{"formula": "monoclinic AcLaSe3TeTl2", "sg": "Pm", "xc": "DFT-PBEsol", "bulk elastic modulus [GPa]": 36}
{"formula": "triclinic Au2Bi2Ge", "sg": "P-1", "xc": "DFT (r2SCAN)", "bulk elastic modulus [GPa]": 55}
{"formula": "tetragonal Ni-Ag-Al compound Ni3AgAl4", "sg": "P4/mmm", "xc": "SevenNet-l3i5 (machine-learned potential)", "bulk elastic modulus [GPa]": 144}
{"formula": "rhombohedral Pd-Zn-Al compound Pd3Zn2Al2", "sg": "R-3m", "xc": "MACE-MPA-0 (machine-learned potential)", "bulk elastic modulus [GPa]": 107}
{"formula": "Sc3Pd2In3", "sg": "P-62m", "xc": "DFT-PBEsol", "bulk elastic modulus [GPa]": 95}
{"formula": "monoclinic Al3GaMg4Se6Te4", "sg": "Cm", "xc": "PET-OMAD-S+D3(BJ) (machine-learned potential)", "bulk elastic modulus [GPa]": 45}
{"formula": "trigonal Mn2Ga2Si (manganese gallium silicide)", "sg": "P-3m1", "xc": "SevenNet-0 (machine-learned potential)", "bulk elastic modulus [GPa]": 92}
{"formula": "orthorhombic Ag-Au-Al compound Ag6Au2Al", "sg": "Immm", "xc": "DFT (r2SCAN)", "bulk elastic modulus [GPa]": 117}
{"formula": "cubic AuZnGe (gold zinc germanide)", "sg": "F-43m", "xc": "DFT-PBEsol", "bulk elastic modulus [GPa]": 100}
{"formula": "orthorhombic Ca-La-Pt compound CaLa3Pt2", "sg": "Pmc21", "xc": "DFT-PBEsol", "bulk elastic modulus [GPa]": 54}
{"formula": "monoclinic Sr-Ca-Ru-Ga compound SrCa3Ru2Ga2", "sg": "Cm", "xc": "PET-OMAD-S (machine-learned potential)", "bulk elastic modulus [GPa]": 39}
{"formula": "cubic Ca-Ti-Ir-Ga compound CaTiIrGa", "sg": "F-43m", "xc": "PET-OMat-S+D3(BJ) (machine-learned potential)", "bulk elastic modulus [GPa]": 133}
{"formula": "monoclinic BiSSbSe2", "sg": "P2/m", "xc": "PET-OMat-S+D3(BJ) (machine-learned potential)", "bulk elastic modulus [GPa]": 36}
{"formula": "monoclinic Li3Lu3S5Se", "sg": "Cm", "xc": "PET-MAD-S 1.6 (machine-learned potential)", "bulk elastic modulus [GPa]": 53}
{"formula": "CdSnTe2", "sg": "P4/mmm", "xc": "MACE-MPA-0 (machine-learned potential)", "bulk elastic modulus [GPa]": 39}
{"formula": "tetragonal Y-Sc-Rh compound Y5Sc4Rh4", "sg": "I4/m", "xc": "PET-MAD-S 1.6 (machine-learned potential)", "bulk elastic modulus [GPa]": 70}
{"formula": "tetragonal BeLi2Se4Si", "sg": "I-4", "xc": "PET-OMat-S (machine-learned potential)", "bulk elastic modulus [GPa]": 40}
{"formula": "cubic Co4Hf3Ni4Zn4Zr", "sg": "P-43m", "xc": "PET-OMat-S (machine-learned potential)", "bulk elastic modulus [GPa]": 150}
{"formula": "monoclinic Ge3MoSiV", "sg": "Cm", "xc": "DFT-PBEsol", "bulk elastic modulus [GPa]": 173}
{"formula": "rhombohedral Mg-Ni-Cu compound MgNi2Cu3", "sg": "R-3m", "xc": "MACE-MPA-0 (machine-learned potential)", "bulk elastic modulus [GPa]": 121}
{"formula": "SrAu2Ge2", "sg": "P4/nmm", "xc": "DFT-PBEsol", "bulk elastic modulus [GPa]": 83}
{"formula": "Cs3Rb2CuBi2", "sg": "R-3m", "xc": "hybrid DFT (HSE06)", "bulk elastic modulus [GPa]": 13}
{"formula": "hexagonal Sc-Pd-Sn compound ScPd6Sn2", "sg": "P-62m", "xc": "DFT-PBEsol", "bulk elastic modulus [GPa]": 150}
{"formula": "orthorhombic In2STe", "sg": "Pmn21", "xc": "DFT (r2SCAN)", "remark": "doubtful: it relaxed to a cell whose proportions differ from the given one's by over 8%", "bulk elastic modulus [GPa]": 21}